DFT results

Within r²SCAN-L, neutral H_i in rhombohedral CuRhF6 [R-3, No. 148] (supercell size: 32 atoms) is found to have a total spin moment ms of the cell of 7 μ_B and a maximum site-projected spin moment of 0.878 μ_B.
Within GGA-PBEsol, Al_Cd (site 5 of 7) in rhombohedral Cd7STe6 [R3m, No. 160] (sublattice concentration 1/21) (remark: doubtful) is found to have a total spin moment ms of the cell of 0.336 μ_B and a maximum site-projected spin moment of 0.024 μ_B.
A neutral Cs vacancy (next to 1 P) in Cs2Sr2PAs [P4mm] (24-atom cell) was studied in vdW-DF2 (remark: doubtful: the moment doesn't fit the electron count, so bands are partly filled on this k-mesh), where its total spin moment ms of the cell equals 0.796 μ_B and its maximum site-projected spin moment equals 0.046 μ_B.
Within r²SCAN+rVV10, a neutral Sn vacancy in SrMnSn [P4/nmm] (24-atom cell) (remark: doubtful) is found to have a total spin moment ms of the cell of 0.000 μ_B.
V substituting for Ca in Ca2SnO4 [Pbam] (1 in 8) was studied in GGA-PBEsol, where its total spin moment ms of the cell equals 2.938 μ_B and its maximum site-projected spin moment equals 2.149 μ_B.
Neutral Ar_i in monoclinic ZrVO4 [C2/m, No. 12] (supercell size: 36 atoms) was studied in GGA-PBEsol, where its total spin moment ms of the cell equals 6 μ_B and its maximum site-projected spin moment equals 0.754 μ_B.
Within r²SCAN+D3(BJ)-ATM, neutral V_O (next to 1 Hf and 2 Mo) in orthorhombic HfMoO4 [Cmmm, No. 65] (supercell size: 24 atoms) is found to have a total spin moment ms of the cell of 8.004 μ_B and a maximum site-projected spin moment of 1.252 μ_B.
Neutral V_Ca in monoclinic Ca2CrPO7 [Cm, No. 8] (supercell size: 33 atoms) was studied in TM, where its total spin moment ms of the cell equals 1 μ_B and its maximum site-projected spin moment equals 0.503 μ_B.
Within r²SCAN, neutral V_Zn (next to 2 S and 2 Se) in orthorhombic CdZn3S3Se [Pma2, No. 28] (supercell size: 32 atoms) (remark: doubtful: the moment doesn't fit the electron count, so bands are partly filled on this k-mesh) is found to have a total spin moment ms of the cell of 0.889 μ_B and a maximum site-projected spin moment of 0.176 μ_B.
A neutral P vacancy (site 4 of 5) in B6P5As [Cm] (24-atom cell) was studied in rev-vdW-DF2, where its total spin moment ms of the cell equals 0.999 μ_B and its maximum site-projected spin moment equals 0.304 μ_B.
Within PBEsol0, a substitutional Y impurity at the Ra site in Al2 Ra1 Te4 [I422] (1 in 4) (remark: doubtful) is found to have a total spin moment ms of the cell of 0.500 μ_B and a maximum site-projected spin moment of 0.151 μ_B.
Mn substituting for Fe in Ca2FeSbO6 [P21/c] (1 in 4) was studied in r²SCAN+rVV10 (remark: not the ground state), where its total spin moment ms of the cell equals 19 μ_B and its maximum site-projected spin moment equals 4.065 μ_B.
As substituting for Te in Ag2ZnSnS3Te [P1] (1 in 4) was studied in r²SCAN0, where its total spin moment ms of the cell equals 1 μ_B and its maximum site-projected spin moment equals 0.382 μ_B.
W_Nb in trigonal NbGaF6 [P312, No. 149] (sublattice concentration 1/6) was studied in GGA-PBEsol, where its total spin moment ms of the cell equals 1 μ_B.
Within r²SCAN+rVV10, Cd substituting for Mn in Cs2MnF5 [P4/mmm] (1 in 4) (remark: not the ground state) is found to have a total spin moment ms of the cell of 11 μ_B and a maximum site-projected spin moment of 3.279 μ_B.
Neutral Ca_La in rhombohedral Ca2LaFeO6 [R-3, No. 148] (supercell size: 40 atoms) was studied in r²SCAN (remark: not the ground state), where its total spin moment ms of the cell equals 13 μ_B and its maximum site-projected spin moment equals 2.533 μ_B.
A neutral Gd vacancy (site 1 of 2) in Gd3InO6 [Cmc21] (40-atom cell) was studied in GGA-PBEsol, where its total spin moment ms of the cell equals 74 μ_B and its maximum site-projected spin moment equals 6.814 μ_B.
Within rVV10, neutral Ga_Se (site 2 of 3) in trigonal In4Ga2Te3Se3 [P3m1, No. 156] (supercell size: 36 atoms) (remark: doubtful: the moment doesn't fit the electron count, so bands are partly filled on this k-mesh) is found to have a total spin moment ms of the cell of 0.750 μ_B and a maximum site-projected spin moment of 0.128 μ_B.
Nb_Ta in monoclinic gadolinium tantalate [P2/c, No. 13] (sublattice concentration 1/4) was studied in SOGGA, where its total spin moment ms of the cell equals 28 μ_B and its maximum site-projected spin moment equals 6.786 μ_B.
Within r²SCAN, neutral Ti_Ca in orthorhombic Ca2TiO4 [Fddd, No. 70] (supercell size: 28 atoms) is found to have a total spin moment ms of the cell of 2 μ_B and a maximum site-projected spin moment of 1.311 μ_B.
Au substituting for Mg in MgZn5SeTe5 [P3m1] (1 in 4) was studied in HSE (remark: doubtful), where its total spin moment ms of the cell equals 0.500 μ_B and its maximum site-projected spin moment equals 0.046 μ_B.
Neutral V_F (site 3 of 4) in monoclinic KHTeOF4 [P21, No. 4] (supercell size: 32 atoms) was studied in GGA-PBEsol, where its total spin moment ms of the cell equals 1 μ_B.
Within r²SCAN, In_Sn (site 1 of 3) in trigonal Sn3Ge11Si2 [P3m1, No. 156] (sublattice concentration 1/9) (remark: doubtful) is found to have a total spin moment ms of the cell of 0.107 μ_B and a maximum site-projected spin moment of 0.011 μ_B.
Hf_Ta (site 1 of 2) in triclinic Bi4Ta2O11 [P-1, No. 2] (sublattice concentration 1/4) was studied in GGA-PBEsol (remark: doubtful: the cell isn't fully relaxed), where its total spin moment ms of the cell equals 1 μ_B and its maximum site-projected spin moment equals 0.158 μ_B.